Simulation summary

MACE-MPA-0 (machine-learned potential) gives orthorhombic MgCaAsI in Pmm2 ((001) biaxial strain, ε = +1.5%) a strain-induced change in total energy of 1.575 meV/atom and a ⟨σ<sub>∥</sub>⟩ (tension positive) of 0.446 GPa.
MACE-MPA-0 (machine-learned potential) predicts that tetragonal SnSiO<sub>4</sub> in I4<sub>1</sub>md (+1% uniaxial strain parallel to [001]) has a strain-induced change in total energy of 1.320 meV/atom and a uniaxial stress σ (positive in tension) of 4.066 GPa.
PET-OMat-S (machine-learned potential) gives monoclinic intermetallic Ag<sub>5</sub>CuSn<sub>2</sub> in Pm (+2% uniaxial strain parallel to [010]) a strain-induced change in total energy of 0.931 meV/atom and a uniaxial stress σ (positive in tension) of 0.787 GPa.
MACE-MPA-0 (machine-learned potential) gives VMoN2 in P-6m2 (-1% biaxial strain in the (0001) plane) a strain-induced change in total energy of 3.588 meV/atom and a ⟨σ<sub>∥</sub>⟩ (tension positive) of -6.155 GPa.
DFT-r2SCAN predicts that Sr2MgWO6 in Fm-3m (+2.4% biaxial strain in the (001) plane) has a strain-induced change in total energy of 11.57 meV/atom and a ⟨σ<sub>∥</sub>⟩ (tension positive) of 6.179 GPa.
r2SCAN+rVV10 gives 1T-HfSe2 in P-3m1 (+2.25% shear strain between [11-20] and [0001]) a strain-induced change in total energy of 0.442 meV/atom and a τ of 0.261 GPa.
SevenNet-l3i5 (machine-learned potential) predicts that CuAu-ordered AlGaN<sub>2</sub> ((110) biaxial strain, ε = -0.5%) has a strain-induced change in total energy of 0.417 meV/atom and a ⟨σ<sub>∥</sub>⟩ (tension positive) of -1.203 GPa.
PET-MAD-S 1.6 (machine-learned potential) gives cubic potassium tin sulfide (K<sub>4</sub>SnS<sub>4</sub>) in P-43m ((001) biaxial strain, ε = -1.5%) a strain-induced change in total energy of 1.904 meV/atom and a ⟨σ<sub>∥</sub>⟩ (tension positive) of -0.693 GPa.
PET-OMat-S (machine-learned potential) gives tetragonal strontium titanium oxide (-1% uniaxial strain parallel to [001]) a strain-induced change in total energy of 1.004 meV/atom and a uniaxial stress σ (positive in tension) of -2.575 GPa.
DFT-r2SCAN gives tetragonal PbSnSeTe in P4/mmm (+3% uniaxial deformation along [001], cell otherwise fixed) a strain-induced change in total energy of 9.229 meV/atom and a uniaxial stress σ (positive in tension) of 2.992 GPa.
DFT-PBEsol gives tetragonal lead titanium tin oxide (Pb<sub>3</sub>Ti<sub>2</sub>SnO<sub>9</sub>) in P4mm ((100) biaxial strain, ε = -1%) a strain-induced change in total energy of 1.814 meV/atom and a ⟨σ<sub>∥</sub>⟩ (tension positive) of -2.026 GPa.
WC gives orthorhombic scandium aluminum nitride (Sc<sub>4</sub>AlN<sub>5</sub>) in Immm ((001) biaxial strain, ε = +4.5%) a strain-induced change in total energy of 62.41 meV/atom and a ⟨σ<sub>∥</sub>⟩ (tension positive) of 19.32 GPa.
MACE-MPA-0 (machine-learned potential) gives trigonal Al<sub>3</sub>NPAs in P3m1 ((0001) biaxial strain, ε = +2%) a strain-induced change in total energy of 6.677 meV/atom and a ⟨σ<sub>∥</sub>⟩ (tension positive) of 2.973 GPa.
PET-OMat-S+D3(BJ) (machine-learned potential) predicts that trigonal Al<sub>4</sub>TeSe<sub>2</sub>S in P3 ((0001) biaxial strain, ε = +2%) has a strain-induced change in total energy of 6.424 meV/atom and a ⟨σ<sub>∥</sub>⟩ (tension positive) of 1.980 GPa.
DFT-PBE gives a freestanding sheet of carbon (under an in-plane biaxial strain of +0.5%) (remark: doubtful: it includes the strain energy of another functional's geometry) a strain-induced change in total energy of -1.200 meV/atom.
PET-MAD-S 1.6 (machine-learned potential) gives willemite-II trisilicon tetranitride (shear strain of +2.25% between the [001] and [110] directions) a strain-induced change in total energy of 3.265 meV/atom and a τ of 4.914 GPa.
DFT-PBE gives trigonal barium strontium titanium oxide (Ba<sub>2</sub>SrTi<sub>3</sub>O<sub>9</sub>) in P3m1 (-1% uniaxial strain parallel to [1-100]) a strain-induced change in total energy of 0.540 meV/atom and a uniaxial stress σ (positive in tension) of -1.464 GPa.
DFT-PBE predicts that monoclinic scandium sesquisulfide in C2/m (+1% uniaxial deformation along [010], cell otherwise fixed) has a strain-induced change in total energy of 0.704 meV/atom and a uniaxial stress σ (positive in tension) of 1.197 GPa.
GFN1-xTB (tight binding) gives palladium (+1% uniaxial deformation along [111], cell otherwise fixed) a strain-induced change in total energy of 1.116 meV/atom and a uniaxial stress σ (positive in tension) of 1.702 GPa.
PET-MAD-S 1.6 (machine-learned potential) gives triclinic TlCsAs<sub>2</sub>F<sub>12</sub> in P-1 ((001) biaxial strain, ε = -1.2%) a strain-induced change in total energy of 0.411 meV/atom and a ⟨σ<sub>∥</sub>⟩ (tension positive) of -0.343 GPa.
SevenNet-l3i5 (machine-learned potential) predicts that orthorhombic CdSbSnBr in Pmmn (+0.75% uniaxial strain parallel to [010]) has a strain-induced change in total energy of 0.133 meV/atom and a uniaxial stress σ (positive in tension) of 0.187 GPa.
MACE-MPA-0 (machine-learned potential) predicts that Mg2CuO3 in Immm (-1.6% uniaxial strain along [010]) has a strain-induced change in total energy of 1.303 meV/atom and a uniaxial stress σ (positive in tension) of -2.783 GPa.
PET-OMat-S (machine-learned potential) gives rhombohedral yttrium monoaluminate in R-3c (shear strain of +1.12% between the [0001] and [1-100] directions) a strain-induced change in total energy of 0.436 meV/atom and a τ of 1.217 GPa.
EAM (force field) gives monoclinic intermetallic AuCuPd in P2/m (shear strain of +2.4% between the [100] and [010] directions) (remark: doubtful: it relaxed to a cell whose proportions differ from the given one's by over 8%) a strain-induced change in total energy of 1.175 meV/atom and a τ of 1.059 GPa.